Si0.5Ge0.5 on Ge(001) with a substitutional Al impurity (Ge or Si site) at the interface, 0.78×10¹⁴ atoms/cm² | DFT (r2SCAN) (remark: the alloy is an ordered stand-in) | segregation energy (from the interior of Ge) 0.03 eV | segregation energy (from the interior of Si0.5Ge0.5) -0.20 eV
Mo in place of Ti at the interface of TiSi(101) on Si(001), 1.69×10¹⁴ per cm² | hybrid DFT (HSE06) (remark: an idealized interface; the same calculation in r2SCAN failed its lab check) | segregation energy (from the interior of TiSi) -0.17 eV | shift of the electron barrier (doped less clean) -0.08 eV